Calculated properties

| Compound | Space group | Functional | Remark | Result |
|---|---|---|---|---|
| GeSb4Se7 | #164 | r2SCAN+rVV10 | doubtful: the gap is so narrow that the bands may be inverted | mh* (harmonic average over directions) 0.170 m0 |
| La2Na2SSe3 | #8 | r2SCAN+D3(BJ)-ATM | - | mh* (harmonic average over directions) 1.426 m0 |
| GeSSeSn | #160 | r2SCAN | doubtful | mh* (harmonic average over directions) 0.329 m0 |
| CdS5SeZn5 | #156 | MVS | - | mh* (harmonic average over directions) 0.553 m0 |
| Ba3GeSe5 | #140 | GLLB-SC | - | mh* (harmonic average over directions) 0.676 m0 |
| F6GaTa | #225 | PBEsol | - | mh* (harmonic average over directions) 0.905 m0; G_VRH 3.69 GPa; Hill-averaged Young's modulus 10.38 GPa; stiffness matrix element C11 38.29 GPa; stiffness matrix element C12 8.90 GPa |
| CdGe2O4Zn | #6 | PBEsol | doubtful | mh* (harmonic average over directions) 1.048 m0 |
| Ag2SiSe2Te | Cmc21 | PBEsol | doubtful | mh* (harmonic average over directions) 0.526 m0 |
| Ge2S6Si | #43 | PBEsol | doubtful | mh* (harmonic average over directions) 2.778 m0 |
| Bi2Br2STe | #156 | optPBE-vdW | - | mh* (harmonic average over directions) 1.476 m0; G_VRH 10.02 GPa; Hill-averaged Young's modulus 25.63 GPa; stiffness matrix element C11 48.38 GPa; stiffness matrix element C12 18.05 GPa |
| CaCd2S5Zn2 | #160 | LDA | - | mh* (harmonic average over directions) 0.445 m0 |
| AgH2KRb4Te2 | #139 | BLYP | - | mh* (harmonic average over directions) 0.603 m0; G_VRH 8.71 GPa; Hill-averaged Young's modulus 21.42 GPa; maximum phonon frequency at Γ (simulation cell) 1250 cm-1; Poisson's ratio νH in the Hill approximation 0.230; vL (polycrystal) 2.647 km s⁻¹ |
| MoO8SiY2 | #82 | PBEsol | doubtful | mh* (harmonic average over directions) 3.795 m0 |
| Rb2CaI3Cl | Immm | LDA | doubtful | mh* (harmonic average over directions) 1.176 m0 |
| NaGaIn2Br6 | R-3 | PBEsol | - | mh* (harmonic average over directions) 1.276 m0; G_VRH 5.03 GPa; Hill-averaged Young's modulus 13.62 GPa; stiffness matrix element C11 23.94 GPa; stiffness matrix element C12 14.88 GPa |
| InN6Sc4Y | #6 | r2SCAN | - | mh* (harmonic average over directions) 0.489 m0; maximum phonon frequency at Γ (simulation cell) 648.7 cm-1; mixing energy relative to Sc5InN6 and Y5InN6 in the P2/m structure 27.09 meV per atom |